Simulation summary

Re single atom on pristine 1H-phase MoSe₂ monolayer, free-standing (at the site with the largest binding energy) was studied in r²SCAN+rVV10, where its normal distance to the central plane of the 2D layer equals 0.00 Å, its QTAIM charge of Re equals 0.51 e, its local magnetic moment on the Re atom from Hirshfeld partitioning equals 0.49 μ_B, its total magnetic moment equals 1 μ_B, its d_min(Re–Se) equals 2.46 Å and its d_min(Re–Mo) equals 2.49 Å. Within rev-vdW-DF2, one Co atom on suspended single-layer 1H-NbS₂ with two vertically aligned S vacancies, one per face (where the adatom comes to rest) (remark: the same calculation in r2SCAN+rVV10 missed its lab check) is found to have a normal distance to the central plane of the 2D layer of 1.05 Å. Within r²SCAN+rVV10, one Al atom on an ideal, vacancy-free hexagonal bilayer SiO₂ film (free-standing) (at the transition state for crossing the sheet) is found to have a normal distance to the central plane of the 2D layer of 1.30 Å, a QTAIM charge of Al of 0.21 e, a local magnetic moment on the Al atom from Hirshfeld partitioning of 0.62 μ_B, a total magnetic moment of 1 μ_B, a d_min(Al–O) of 2.70 Å and a d_min(Al–Si) of 3.05 Å. Within r²SCAN+rVV10, one Ti atom on free-standing pristine monolayer 1T-PtSe2 (where it lands) (remark: this method missed its lab check) is found to have a normal distance to the central plane of the 2D layer of 1.15 Å. Within r²SCAN+rVV10, an Nb atom adsorbed on free-standing graphene containing a divacancy with 4 O-for-C substitutions around its edge (at the site with the largest binding energy) (remark: a lower state that displaces an atom of the sheet isn't counted) is found to have a normal distance to the central plane of the 2D layer of 0.01 Å, a QTAIM charge of Nb of 2.07 e, a local magnetic moment on the Nb atom from Hirshfeld partitioning of 0.57 μ_B, a total magnetic moment of 1 μ_B, a d_min(Nb–O) of 1.98 Å and a d_min(Nb–C) of 2.00 Å. Ni single atom on pristine 1H-phase NbS₂ monolayer, free-standing (where the adatom comes to rest) was studied in rev-vdW-DF2 (remark: the same calculation in r2SCAN+rVV10 missed its lab check), where its normal distance to the central plane of the 2D layer equals 1.87 Å. Br/h-BN (one atom on a free-standing monolayer with a single B vacancy) (at the top of the permeation barrier) was studied in r²SCAN+rVV10, where its d⊥ from the sheet midplane equals 0.70 Å, its QTAIM charge of Br equals 0.78 e, its magnetic moment in the PAW sphere of Br equals 0.00 μB, its d_min(guest Br–sheet N) equals 1.82 Å, its maximum atomic displacement in the sheet equals 1.13 Å and its E_def(sheet) equals 1.43 eV. Within rev-vdW-DF2, one Cd atom on suspended single-layer 1H-TaS₂ with two vertically aligned S vacancies, one per face (at the transition state for crossing the sheet) is found to have a normal distance to the central plane of the 2D layer of 0.04 Å, a QTAIM charge of Cd of -0.13 e, a local magnetic moment on the Cd atom from Hirshfeld partitioning of 0.00 μ_B, a total magnetic moment of 0 μ_B, a d_min(Cd–Ta) of 2.61 Å and a sheet distortion energy (E_dist) of 1.80 eV. one Na atom on suspended single-layer 1H-MoSe₂ with two vertically aligned Se vacancies, one per face (where the adatom comes to rest) was studied in r²SCAN+rVV10 (remark: this method missed its lab check), where its normal distance to the central plane of the 2D layer equals 2.86 Å. Within r²SCAN+rVV10, free-standing defect-free H-phase WSe₂ monolayer with one Ru adatom, at 6% biaxial tensile strain (at the transition state for crossing the sheet) is found to have a normal distance to the central plane of the 2D layer of 2.43 Å, a QTAIM charge of Ru of 0.19 e, a local magnetic moment on the Ru atom from Hirshfeld partitioning of 1.52 μ_B, a total magnetic moment of 2 μ_B, a d_min(Ru–Se) of 2.37 Å and a d_min(Ru–W) of 2.50 Å. silver adatom on freestanding polycrystalline-type graphene with a 21.8° tilt grain boundary of pentagon-heptagon (5-7) dislocations (at the transition state for crossing the sheet) was studied in r²SCAN+rVV10, where its normal distance to the central plane of the 2D layer equals 0.25 Å, its QTAIM charge of Ag equals 0.63 e, its local magnetic moment on the Ag atom from Hirshfeld partitioning equals 0.07 μ_B, its total magnetic moment equals 1 μ_B, its d_min(Ag–C) equals 1.96 Å and its sheet distortion energy (E_dist) equals 11.42 eV. one Ru adatom on unsupported monolayer 1H-MoS₂ with both S sites of one vertical column occupied by O (where the adatom comes to rest) was studied in r²SCAN+rVV10 (remark: this method missed its lab check), where its normal distance to the central plane of the 2D layer equals 2.61 Å. single antimony adatom on suspended monolayer HfS₂ (1T polytype) without defects (at the transition state for crossing the sheet) was studied in r²SCAN+rVV10, where its normal distance to the central plane of the 2D layer equals 0.48 Å, its QTAIM charge of Sb equals 0.23 e, its local magnetic moment on the Sb atom from Hirshfeld partitioning equals 0.18 μ_B, its total magnetic moment equals 1 μ_B, its d_min(Sb–S) equals 2.47 Å and its d_min(Sb–Hf) equals 2.69 Å. Within r²SCAN+rVV10, Fe adatom on a free-standing 1H-WS₂ monolayer with two neighbouring V_S2 column vacancies, top and bottom S missing in each (at the transition state for crossing the sheet) is found to have a normal distance to the central plane of the 2D layer of 0.00 Å, a QTAIM charge of Fe of -0.11 e, a local magnetic moment on the Fe atom from Hirshfeld partitioning of 2.00 μ_B, a total magnetic moment of 2 μ_B, a d_min(Fe–W) of 2.15 Å and a sheet distortion energy (E_dist) of 2.79 eV. one Au atom on free-standing monolayer 1H-MoSe2 with one Mo vacancy (at the transition state for passing through) was studied in r²SCAN+rVV10, where its normal distance to the central plane of the 2D layer equals 0.00 Å, its QTAIM charge of Au equals 0.07 e, its local magnetic moment on the Au atom from Hirshfeld partitioning equals 0.14 μ_B, its total magnetic moment equals 3 μ_B, its d_min(Au–Se) equals 2.47 Å and its d_min(Au–Mo) equals 2.94 Å. single zirconium adatom on suspended monolayer TiS₂ (1T polytype) without defects (at the transition state for crossing the sheet) was studied in r²SCAN+rVV10, where its normal distance to the central plane of the 2D layer equals 0.76 Å, its QTAIM charge of Zr equals 1.89 e, its d_min(Zr–S) equals 2.39 Å, its d_min(Zr–Ti) equals 2.61 Å and its sheet distortion energy (E_dist) equals 5.55 eV. Within r²SCAN+rVV10, one Ir atom on free-standing monolayer 1H-WS2 with two S vacancies, one in each face and as close as they can be (where it lands) (remark: this method missed its lab check) is found to have a normal distance to the central plane of the 2D layer of 1.87 Å. Within r²SCAN+rVV10, one W adatom on free-standing monolayer 1H-MoS₂ with a 21.8° pentagon/heptagon tilt grain boundary (S-S bonded) (where the adatom comes to rest) (remark: this method missed its lab check) is found to have a normal distance to the central plane of the 2D layer of 0.00 Å. Au adatom on a free-standing 1T-SnS₂ monolayer with a nearest-neighbour S divacancy across the layer, one vacancy in the top and one in the bottom face (at the transition state for crossing the sheet) was studied in r²SCAN+rVV10, where its normal distance to the central plane of the 2D layer equals 0.02 Å, its QTAIM charge of Au equals -0.46 e, its local magnetic moment on the Au atom from Hirshfeld partitioning equals 0.08 μ_B, its total magnetic moment equals 1 μ_B, its d_min(Au–Sn) equals 2.50 Å and its sheet distortion energy (E_dist) equals 2.09 eV. Within rev-vdW-DF2, one Hf atom on suspended single-layer 1H-TaS₂ with two vertically aligned S vacancies, one per face (at the transition state for crossing the sheet) is found to have a normal distance to the central plane of the 2D layer of 0.53 Å, a QTAIM charge of Hf of 1.42 e, a local magnetic moment on the Hf atom from Hirshfeld partitioning of 0.00 μ_B, a total magnetic moment of 0 μ_B, a d_min(Hf–S) of 2.48 Å and a d_min(Hf–Ta) of 2.77 Å. one V atom on free-standing monolayer 1H-MoS2 with two S vacancies, one in each face and as close as they can be (where it lands) was studied in r²SCAN+rVV10 (remark: this method missed its lab check), where its normal distance to the central plane of the 2D layer equals 1.86 Å. one Ti atom on free-standing pristine monolayer 1H-WSe2 (at its deepest site) was studied in r²SCAN+rVV10 (remark: a lower state that displaces an atom of the sheet isn't counted), where its normal distance to the central plane of the 2D layer equals 0.00 Å, its QTAIM charge of Ti equals 1.39 e, its local magnetic moment on the Ti atom from Hirshfeld partitioning equals 0.00 μ_B, its total magnetic moment equals 0 μ_B, its d_min(Ti–Se) equals 2.39 Å and its d_min(Ti–W) equals 2.40 Å. Within r²SCAN+rVV10, a single W atom on free-standing graphene with a divacancy co-doped by N and O alternating over its 4 rim sites (at the site with the largest binding energy) (remark: a lower state that displaces an atom of the sheet isn't counted) is found to have a normal distance to the central plane of the 2D layer of 0.18 Å, a QTAIM charge of W of 1.85 e, a local magnetic moment on the W atom from Hirshfeld partitioning of 1.52 μ_B, a total magnetic moment of 2 μ_B, a d_min(W–O) of 1.95 Å and a d_min(W–C) of 2.02 Å. Within r²SCAN+rVV10, an Mo atom adsorbed on free-standing graphene containing a divacancy with 4 N-for-C substitutions around its edge (where the adatom comes to rest) (remark: this method missed its lab check) is found to have a normal distance to the central plane of the 2D layer of 0.70 Å. Within r²SCAN+rVV10, one Y atom on free-standing monolayer h-BN with a four-atom hole (one B and its three neighbours) (at the transition state for passing through) is found to have a normal distance to the central plane of the 2D layer of 0.00 Å, a QTAIM charge of Y of 1.61 e, a local magnetic moment on the Y atom from Hirshfeld partitioning of 0.28 μ_B, a total magnetic moment of 1 μ_B, a d_min(Y–B) of 2.37 Å and a d_min(Y–N) of 2.57 Å. an Au atom adsorbed on free-standing graphene containing a divacancy with 4 N-for-C substitutions around its edge (where the adatom comes to rest) was studied in r²SCAN+rVV10 (remark: this method missed its lab check), where its normal distance to the central plane of the 2D layer equals 0.00 Å. W single atom on pristine 1H-phase WSe₂ monolayer, free-standing (where the adatom comes to rest) was studied in r²SCAN+rVV10 (remark: this method missed its lab check), where its normal distance to the central plane of the 2D layer equals 3.28 Å. Within r²SCAN+rVV10, one Cd atom on free-standing graphene with a Stone-Wales defect (where it lands) (remark: this method missed its lab check; the atom heals the defect) is found to have a normal distance to the central plane of the 2D layer of 3.25 Å. Within rev-vdW-DF2, Sb single atom on pristine 1H-phase TaS₂ monolayer, free-standing (at the transition state for crossing the sheet) is found to have a normal distance to the central plane of the 2D layer of 0.87 Å, a QTAIM charge of Sb of 0.54 e, a local magnetic moment on the Sb atom from Hirshfeld partitioning of 0.00 μ_B, a total magnetic moment of 0 μ_B, a d_min(Sb–S) of 2.38 Å and a d_min(Sb–Ta) of 2.70 Å. single antimony adatom on suspended monolayer HfSe₂ (1T polytype) without defects (at the transition state for crossing the sheet) was studied in r²SCAN+rVV10, where its normal distance to the central plane of the 2D layer equals 0.59 Å, its QTAIM charge of Sb equals 0.05 e, its local magnetic moment on the Sb atom from Hirshfeld partitioning equals 0.16 μ_B, its total magnetic moment equals 1 μ_B, its d_min(Sb–Se) equals 2.56 Å and its d_min(Sb–Hf) equals 2.71 Å. one Sr atom on free-standing graphene with a divacancy (where it lands) was studied in r²SCAN+rVV10 (remark: this method missed its lab check), where its normal distance to the central plane of the 2D layer equals 1.93 Å. an Sn atom adsorbed on free-standing graphene containing a divacancy with 4 N-for-C substitutions around its edge (at the transition state for crossing the sheet) was studied in r²SCAN+rVV10, where its normal distance to the central plane of the 2D layer equals 0.00 Å, its QTAIM charge of Sn equals 2.02 e, its local magnetic moment on the Sn atom from Hirshfeld partitioning equals 0.00 μ_B, its total magnetic moment equals 0 μ_B, its d_min(Sn–N) equals 1.99 Å and its sheet distortion energy (E_dist) equals 1.58 eV.